First-principles data

When K3Sb (space group P63/mmc) is calculated with r2SCAN+rVV10, the E_f is -0.6 eV per atom. Experimentally, K3Sb (P63/mmc) has a formation enthalpy of -188 kJ/mol (hexagonal DO18, 298 K). We ran r2SCAN+D3 on Cl2 N1 O1 (space group P-1) and found that its E_f is -0.1 eV per atom. When B1 Na1 Se2 (space group Pmna) is calculated with r2SCAN meta-GGA, the E_f is -0.6 eV per atom. We ran r2SCAN+U on Ca1 Mo1 O4 Y1 (space group P4_122) and found that its E_f is -3.0 eV per atom. When Mo3 Sn1 Ti1 (space group R3m) (spin polarization neglected) is calculated with r2SCAN meta-GGA, the E_f is -0.1 eV per atom. When CaMg3Mn4O12 (space group Im-3) is calculated with r2SCAN+U, the E_f is -2.4 eV per atom. When As2 Ga1 Mn3 (space group Cmcm) is calculated with r2SCAN meta-GGA, the E_f is -0.3 eV per atom. We ran r2SCAN+rVV10 on Co1 Mn1 O5 P1 (space group C2/c) and found that its E_f is -2.1 eV per atom. When Ba4 O14 Zr5 (space group Cmmm) is calculated with r2SCAN meta-GGA, the E_f is -3.6 eV per atom. We ran r2SCAN meta-GGA on Ce1 Cl6 Cs2 Rb1 (space group Fm-3m) and found that its E_f is -2.4 eV per atom. When H1 Lu2 O6 Ta1 (space group Pc) is calculated with HSE06 hybrid DFT, the E_f is -3.1 eV per atom. When B1 F7 Na1 Sb1 (space group Pmn2_1) is calculated with GGA-PBE, the E_f is -2.7 eV per atom. We ran r2SCAN+rVV10 on CsPSO6 (space group P21/m) and found that its E_f is -1.9 eV per atom. We ran GGA-PBE on LaRh3 (space group Pm-3m) and found that its E_f is -0.3 eV per atom. We ran r2SCAN+rVV10 on Bi9 I2 (space group P2_1/m) and found that its E_f is -0.1 eV per atom. When Be1 F2 (space group I-4) is calculated with GGA-PBE, the E_f is -3.2 eV per atom. Experiment gives Be1 F2 (phase not stated) a formation enthalpy of -1026.8 kJ/mol (298 K). We ran r2SCAN+rVV10 on I2 Se10 (space group C2) and found that its E_f is 0.0 eV per atom. We ran GGA-PBE on ordered Mg0.5Zn0.5S (space group Pna2_1) and found that its E_f is -1.1 eV per atom. When Cr1 Mg2 Mn3 O8 (space group P-1) is calculated with r2SCAN meta-GGA, the E_f is -2.4 eV per atom. When Co1 Li1 O7 P2 (space group P1) is calculated with r2SCAN+U, the E_f is -2.2 eV per atom. We ran rev-vdW-DF2 on AgCO3 (space group Ama2) and found that its E_f is -0.9 eV per atom. When Cd1 F4 Fe1 (space group I4/mcm) is calculated with r2SCAN+U, the E_f is -2.5 eV per atom. We ran r2SCAN meta-GGA on Ag1 As1 Se2 (space group P2_1/c) and found that its E_f is -0.1 eV per atom. Experiment gives Ag1 As1 Se2 (phase not stated) a formation enthalpy of -54.4 kJ/mol, or -0.141 eV/atom (298 K, EMF). We ran r2SCAN meta-GGA on CeCo2Ni2Si (space group Cmmm) and found that its E_f is -0.4 eV per atom.